Compound & Symmetry & Theory & Result \\
\hline
monoclinic Ba$_8$GaSn$_2$ & C2/m & DFT (r2SCAN) & elastic stiffness C46 -0.9 GPa \\
rhombohedral AgAu$_8$Zn$_6$ & R$\bar{3}$ & DFT (r2SCAN) & ħω_p 5.36 eV; r.m.s. Fermi speed 8.26 ×10⁵ m/s; bulk resistivity × electron mean free path 15.5 ×10⁻¹⁶ Ω m²; lowest plasma frequency ω$_p$ 5.04 eV; maximum plasma energy ħω_p 5.94 eV; electrical resistivity times electron mean free path (ρ·λ) for transport along the best axis 13.4 ×10⁻¹⁶ Ω m² \\